Calculated properties

When Ba2CrTaSO5 (space group I4mm) is calculated with AM05 (remark: not the ground state), the total magnetic moment per atom is 0.30 Bohr magnetons per atom.

We ran PBEsol+SOC on CdAg2VS4 (space group I-4) and found that its total magnetic moment per atom is 0.12 Bohr magnetons per atom.